Simulation summary

[N12] orthorhombic bismuth oxysulfide (Bi₂O₂S) (space group Pnnm) (remark: doubtful): harmonic mean of the directional hole effective masses = 1.190 m_0
[r²SCAN+rVV10] YAgGa (space group C2/m): density of electronic states g(E) within roughly 0.2 eV on either side of the Fermi level = 0.437 states/eV per atom